Pd6AgSb (P4/mmm) | r²SCAN | Bader volume averaged over Pd sites 15.8 Å³ | Bader volume averaged over Ag sites 15.3 Å³ | Bader volume averaged over Sb sites 16.6 Å³
YCo5P3 (Pnma) | r²SCAN | Bader volume averaged over Y sites 12.9 Å³ | Bader volume averaged over Co sites 10.6 Å³ | Bader volume averaged over P sites 14.2 Å³